Simulation summary

PBE predicts that a free-standing 2D crystal of CdSiS₃ has a density of states at the Fermi level of 0.328 states/eV per atom.

optB88-vdW gives CdGeS₂ (I4/mcm) (+3.6% biaxial (001) strain at constant perpendicular cell length) a density of states at the Fermi level of 0.398 states/eV per atom, a strain energy Es of 5.342 meV per atom and a mean biaxial stress (tension positive) of 0.807 GPa.

PBE predicts that elemental tin (Sn) (P6₃/mmc) has a density of states at the Fermi level of 0.036 states/eV per atom.

rVV10 gives Zn₂SbI (P-6m2) (at p = 0.5 GPa) a density of states at the Fermi level of 0.362 states/eV per atom and a Fermi-surface average of vF of 6.283 10⁵ m/s.

PBEsol predicts that Ta3Ir3Ge2Si (P-6) has a density of states at the Fermi level of 0.907 states/eV per atom.

LDA+SOC gives TiV (Cmmm) a density of states at the Fermi level of 2.179 states/eV per atom and a Fermi-surface average of vF of 2.869 10⁵ m/s.

optB88-vdW gives CuBiH4 (Cmmm) a density of states at the Fermi level of 0.193 states/eV per atom.

rVV10 predicts that Cd₄S₂TeSe (P4mm) has a density of states at the Fermi level of 0.132 states/eV per atom.

PBE gives D019 MgCd₃ a density of states at the Fermi level of 0.319 states/eV per atom.

revPBE predicts that L12 Pt3In (Pm-3m) has a density of states at the Fermi level of 0.800 states/eV per atom and a Fermi-surface average of vF of 3.906 10⁵ m/s.

PBEsol gives PtPdZn2 (Pmmm) (-2% biaxial strain in the (001) plane) a density of states at the Fermi level of 0.198 states/eV per atom, a Fermi-surface average of vF of 11.10 10⁵ m/s, a strain energy Es of 11.01 meV per atom and a mean biaxial stress (tension positive) of -6.247 GPa.

r2SCAN predicts that Cd₂SbI (P-6m2) (at p = 0.5 GPa) has a density of states at the Fermi level of 0.294 states/eV per atom and a Fermi-surface average of vF of 5.512 10⁵ m/s.